First-principles data

the reaction Si3H8* + Br* → SiH3SiH2SiH2* + HBr* on Si-terminated Mo3Si(110) precovered with 7.4 Br per nm², 1.35 nm² cell by RPBE//rev-vdW-DF2 (remark: the barrier may be too high, as the path starts above the reactants' lowest state; the layer rearranges into a higher form than its reference, and a lower one may exist) → reverse reaction barrier with respect to separately adsorbed products 2.60 eV
dissociation of adsorbed CCO to adsorbed CO and C on the Mo(321) surface with atomic oxygen preadsorbed at a coverage of 18.9 nm⁻², cell cross-section 1.11 nm^2 by rev-vdW-DF2 (remark: this method missed its lab check on clean surfaces' barriers; the surface itself rearranges; the layer rearranges into a higher form than its reference, and a lower one may exist; an adsorbed state may be short-lived; the layer has a lower arrangement that the search missed; counts from the reactant's rearranged layer; may include a further rebuilding of the surface) → reverse reaction barrier with respect to separately adsorbed products 3.87 eV
surface reaction CH3OH_ads → CH3O_ads + H_ads on Ru(0001) with 5.9 × 10¹⁴ cm⁻² of preadsorbed CH3, cell cross-section 1.02 nm^2 by RPBE//rev-vdW-DF2 → reverse reaction barrier with respect to separately adsorbed products 1.04 eV, ΔE_TS relative to the clean surface (gas-phase reference for both) 0.07 eV
bond scission step SiH2I2* → SiHI2* + H* on the Co/Si-terminated (100) facet of CoSi at an initial coverage of 8.5 Cl* per nm², cell cross-section 1.17 nm^2 by optB88-vdW//rev-vdW-DF2 (remark: the same calculation in rev-vdW-DF2 missed its lab check on clean surfaces' barriers; the surface itself rearranges; the layer rearranges into a higher form than its reference, and a lower one may exist) → reverse reaction barrier with respect to separately adsorbed products 0.57 eV
the reaction Al(CH3)3* → Al(CH3)2* + CH3* on Al/Sc-terminated Al3Sc(111) precovered with 8.6 Cl per nm², 1.16 nm² cell by optB88-vdW//rev-vdW-DF2 (remark: the same calculation in rev-vdW-DF2 missed its lab check on clean surfaces' barriers; the layer rearranges into a higher form than its reference, and a lower one may exist) → reverse reaction barrier with respect to separately adsorbed products 1.64 eV
reaction WOF4* + Si* → WOF3* + SiF* on Si-terminated tetragonal WSi2(112) precovered with 12.9 O per nm², cell cross-section 1.24 nm^2 by RPBE//rev-vdW-DF2 (remark: the surface itself rearranges; the layer rearranges into a higher form than its reference, and a lower one may exist; the barrier may be too high, as the path starts above the reactants' lowest state; may include a further rebuilding of the surface) → reverse reaction barrier with respect to separately adsorbed products 1.83 eV
Si2H6* → 2 SiH3* at Si-terminated C54-TiSi2(111) covered beforehand by 1.7 C6H6 per square nanometre, cell cross-section 1.82 nm^2 by rev-vdW-DF2 (remark: this method missed its lab check on clean surfaces' barriers; the saddle is mainly another motion than the bond's breaking; further bonds break past the saddle) → reverse reaction barrier with respect to separately adsorbed products 0.47 eV, E_TS relative to the gas-phase reactant -0.56 eV
the reaction CH3CH2I* → CH3CHI* + H* on Rh(111) precovered with 2.5 Me-amd per nm², 1.57 nm² cell, Me-amd: N,N'-dimethylacetamidinate by RPBE//rev-vdW-DF2 (remark: the barrier may be too high, as the path starts above the reactants' lowest state) → reverse reaction barrier with respect to separately adsorbed products 0.33 eV
cleavage of adsorbed SiH2I2 to adsorbed SiH2I plus adsorbed I on Ru/Si-terminated CsCl-type RuSi(110) precovered to 6.2 CO per nm², cell cross-section 0.97 nm^2 by RPBE//rev-vdW-DF2 (remark: the saddle has no imaginary mode on a rigid slab) → reverse reaction barrier with respect to separately adsorbed products 2.21 eV, E_TS relative to the gas-phase reactant 2.00 eV
the reaction SiHCl3* → SiHCl2* + Cl* on Si-terminated PtSi(011) (axes b < a < c) precovered with 5.1 F per nm², 1.58 nm² cell by RPBE//rev-vdW-DF2 (remark: the surface itself rearranges; the layer rearranges into a higher form than its reference, and a lower one may exist) → reverse reaction barrier with respect to separately adsorbed products 1.72 eV
Cl loss from adsorbed NiCl2 to give NiCl* and Cl* on the Al/Ni termination of NiAl(110) after preadsorption of 3.2 CH3CH(CH2)CH3/nm², cell cross-section 0.94 nm^2 by optB88-vdW//rev-vdW-DF2 (remark: the same calculation in rev-vdW-DF2 missed its lab check on clean surfaces' barriers) → reverse reaction barrier with respect to separately adsorbed products 0.69 eV, ΔE_TS relative to the clean surface (gas-phase reference for both) 0.15 eV
CH2CO* → CH2* + CO* over RhSi(011) in the MnP structure type (b < a < c), Si-terminated, carrying 15.2 Si/nm², cell cross-section 1.58 nm^2 by optB88-vdW//rev-vdW-DF2 (remark: the same calculation in rev-vdW-DF2 missed its lab check on clean surfaces' barriers; an adsorbed state may be short-lived; the surface itself rearranges) → reverse reaction barrier with respect to separately adsorbed products 1.77 eV